Bi2WO6 in Pca21 was studied in DFT-r2SCAN, where its effective electron mass in the c direction equals 0.76 mₑ and its conduction-band effective mass along a equals 2.5 mₑ. ScGa2Cl5 in C2/c was studied in r2SCAN+rVV10, where its conduction-band effective mass along b equals 1.2 mₑ, its effective electron mass in the c direction equals 1.3 mₑ and its me* (⊥ bc) equals 18 mₑ. Within DFT-r2SCAN, Cs2RbPaO4 in P2/m is found to have an electron effective mass in a direction tilted 5 degrees from the a axis of 0.47 mₑ, a conduction-band effective mass along b of 0.67 mₑ and an electron effective mass at 5° from the normal to the ab plane of 0.96 mₑ. Cs2Sb4O11 in C2/m was studied in DFT-r2SCAN, where its electron mass 23° off the [101] direction equals 0.36 mₑ, its conduction-band effective mass along b equals 0.38 mₑ and its electron mass 27° off the [10−1] direction equals 0.45 mₑ. Within DFT-r2SCAN, Rb2Sb4O11 in C2/m is found to have an electron mass 18° off the [101] direction of 0.36 mₑ, a conduction-band effective mass along b of 0.38 mₑ and an electron mass 31° off the [10−1] direction of 0.46 mₑ. Within r2SCAN+U, MgCr2Sb2(PO4)4 in P-1 is found to have an electron effective mass me* (6° off the b-axis) of 0.88 mₑ, an electron mass 31° off the [10−1] direction of 3.0 mₑ and an electron mass 14° off the [101] direction of 11 mₑ. Within DFT-r2SCAN, K2CdPu3O12 in P2/c is found to have a conduction-band effective mass along b of 2.5 mₑ and a conduction-band effective mass 21° off the bc-plane normal of 9.4 mₑ. CuAlW2O8 in P2/c was studied in DFT-r2SCAN, where its conduction-band effective mass along b equals 1.5 mₑ, its conduction-band effective mass 22° off the bc-plane normal equals 2.9 mₑ and its electron mass 3° off the [10−1] direction equals 4.6 mₑ. KTl2InBr4 in P2/m was studied in r2SCAN+rVV10, where its conduction-band effective mass along b equals 0.26 mₑ, its electron effective mass along [101] equals 0.28 mₑ and its electron effective mass along [10−1] equals 0.84 mₑ. Tl3PaV2Se6 in C2/m was studied in r2SCAN+rVV10, where its effective electron mass at 8° to the c direction equals 0.67 mₑ, its conduction-band effective mass 8° off the bc-plane normal equals 0.98 mₑ and its conduction-band effective mass along b equals 1.3 mₑ. CsH2PO3Se in Cm was studied in DFT-r2SCAN, where its electron mass 18° off the [10−1] direction equals 0.35 mₑ, its conduction-band effective mass along b equals 0.54 mₑ and its electron mass 16° off the [101] direction equals 0.56 mₑ. Within DFT-r2SCAN, dolomite-type MgSn(BO3)2 is found to have a me* (∥ ab) of 0.58 mₑ and an effective electron mass in the c direction of 1.4 mₑ. Within r2SCAN+rVV10, C34H30N4O2 in P-1 is found to have an electron mass 3° off the [10−1] direction of 4.1 mₑ and an electron mass 10° off the [1−11] direction of 17 mₑ. Within DFT-r2SCAN, Na3In3SnO8 in R-3m is found to have a me* (∥ ab) of 0.30 mₑ and an effective electron mass in the c direction of 0.42 mₑ. BaTi4N6 in Cmcm was studied in DFT-r2SCAN, where its conduction-band effective mass along a equals 0.64 mₑ, its conduction-band effective mass along b equals 2.2 mₑ and its effective electron mass in the c direction equals 2.7 mₑ. FrRb2Br3 in P-3m1 was studied in r2SCAN+rVV10, where its me* (∥ ab) equals 0.37 mₑ and its effective electron mass in the c direction equals 0.40 mₑ.